crystal, symmetry, method, result
hexagonal VHf15Mg15LaB64, "P6/mmm, hexagonal", r²SCAN, mass density 6.82 g/cm3; energy above the convex hull of competing phases 79 meV/atom; atomization energy per atom 6.05 eV atom⁻¹; DOS at E_F 0.14 per eV per atom
orthorhombic KC3H, "Imma, orthorhombic", r²SCAN, mass density 1.82 g/cm3; energy above the convex hull of competing phases 196 meV/atom; atomization energy per atom 5.14 eV atom⁻¹; DOS at E_F 0.07 per eV per atom
tetragonal AgPdO2 (silver palladium oxide), "I41/amd, tetragonal", r²SCAN, mass density 7.55 g/cm3; energy above the convex hull of competing phases 66 meV/atom; atomization energy per atom 3.52 eV atom⁻¹; DOS at E_F 0.50 per eV per atom
orthorhombic Cs2LiCuTe2 (cesium lithium copper telluride), "Ibam, orthorhombic", r²SCAN+rVV10, mass density 5.04 g/cm3; energy above the convex hull of competing phases 67 meV/atom; atomization energy per atom 2.99 eV atom⁻¹
orthorhombic In2Ga4S9 (indium gallium sulfide), "Cmc21, orthorhombic", r²SCAN+rVV10, mass density 4.10 g/cm3; energy above the convex hull of competing phases 23 meV/atom; atomization energy per atom 3.79 eV atom⁻¹
SnSiS4, I-4, r²SCAN, mass density 2.98 g/cm3; energy above the convex hull of competing phases 33 meV/atom; atomization energy per atom 3.88 eV atom⁻¹
orthorhombic AgS (silver sulfide), "Cmcm, orthorhombic", r²SCAN+rVV10, mass density 5.40 g/cm3; energy above the convex hull of competing phases 56 meV/atom; atomization energy per atom 3.17 eV atom⁻¹; DOS at E_F 0.31 per eV per atom
trigonal GaNiCoReTi2, "P3m1, trigonal", r²SCAN, mass density 9.70 g/cm3; energy above the convex hull of competing phases 36 meV/atom; atomization energy per atom 5.33 eV atom⁻¹; DOS at E_F 0.24 per eV per atom
orthorhombic Mg4TiPd5 intermetallic, "Cmmm, orthorhombic", r²SCAN, mass density 7.14 g/cm3; energy above the convex hull of competing phases 10 meV/atom; atomization energy per atom 3.88 eV atom⁻¹; DOS at E_F 0.39 per eV per atom
tetragonal Ca6CoFeSe8O24, "I-4, tetragonal", r²SCAN+U, mass density 3.50 g/cm3; energy above the convex hull of competing phases 10 meV/atom
rhombohedral YMn2NbO6 (yttrium manganese niobium oxide), "R3, rhombohedral", r²SCAN, mass density 5.25 g/cm3; energy above the convex hull of competing phases 72 meV/atom; atomization energy per atom 6.18 eV atom⁻¹
Hf3TaSi6As2, P-1, OFR2, mass density 8.73 g/cm3; DOS at E_F 0.20 per eV per atom
orthorhombic TaAg2Al5 intermetallic, "Pmma, orthorhombic", r²SCAN, mass density 6.84 g/cm3; energy above the convex hull of competing phases 88 meV/atom; atomization energy per atom 4.07 eV atom⁻¹; DOS at E_F 0.43 per eV per atom
triclinic In2Mo5O10 (indium molybdenum oxide), "P-1, triclinic", r²SCAN, mass density 7.01 g/cm3; energy above the convex hull of competing phases 3 meV/atom; atomization energy per atom 5.47 eV atom⁻¹
tetragonal CaNiGe (calcium nickel germanide), "P4/nmm, tetragonal", r²SCAN, mass density 4.98 g/cm3; energy above the convex hull of competing phases 22 meV/atom; atomization energy per atom 4.10 eV atom⁻¹; DOS at E_F 0.69 per eV per atom
hexagonal Ba3Th2Ge3 (barium thorium germanide), "P63/mcm, hexagonal", r²SCAN+rVV10, mass density 7.09 g/cm3; energy above the convex hull of competing phases 231 meV/atom; atomization energy per atom 4.44 eV atom⁻¹; DOS at E_F 0.78 per eV per atom
monoclinic ZrZnK2Se3S, "Cm, monoclinic", r²SCAN, mass density 4.05 g/cm3; energy above the convex hull of competing phases 31 meV/atom; atomization energy per atom 3.84 eV atom⁻¹
Mg12AlB17O39, I-4, r²SCAN, mass density 2.93 g/cm3; energy above the convex hull of competing phases 37 meV/atom; atomization energy per atom 6.27 eV atom⁻¹
orthorhombic Nb2HfBa2Rb2O10, "Cmcm, orthorhombic", r²SCAN, mass density 6.16 g/cm3; atomization energy per atom 6.22 eV atom⁻¹
tetragonal KCu4Se3 (potassium copper selenide), "P4/mmm, tetragonal", r²SCAN, mass density 5.67 g/cm3; energy above the convex hull of competing phases 12 meV/atom; atomization energy per atom 3.46 eV atom⁻¹; DOS at E_F 0.37 per eV per atom
Ti17Si7, I422, r²SCAN, mass density 4.44 g/cm3; energy above the convex hull of competing phases 55 meV/atom; atomization energy per atom 5.25 eV atom⁻¹; DOS at E_F 0.67 per eV per atom
Sn3As2, R-3m, r²SCAN+rVV10, mass density 6.66 g/cm3; energy above the convex hull of competing phases 20 meV/atom; atomization energy per atom 3.37 eV atom⁻¹; DOS at E_F 0.29 per eV per atom
trigonal CsSc3Hf2N6 (cesium scandium hafnium nitride), "P-3m1, trigonal", r²SCAN, mass density 7.39 g/cm3; energy above the convex hull of competing phases 25 meV/atom; atomization energy per atom 6.34 eV atom⁻¹
RbLi11TaSb3S16, P-1, PBEsol, mass density 2.75 g/cm3